Task: estimate the LAK on r²SCAN geometries result for an O atom (bonded to 1 In, 1 Ga and 1 Zn; 3.40 Å from the defect) at an O vacancy holding one H (charge -1; as H on metal; the missing O was bonded to 2 In, 1 Ga and 1 Zn; nearest metals Zn at 1.6 Å, In at 2.0 Å, In at 2.7 Å, Ga at 3.3 Å and Zn at 3.4 Å) in amorphous InGaZnO4 of low density (5.53 g/cm³) (remark: such values missed their lab check; a learned potential made the glass; metals trap two of the electrons, and in HSE06 such forms are almost never as stable as charge +1; includes a lasting rearrangement of the glass).
Answer: ¹⁷O C_Q -2.82 MHz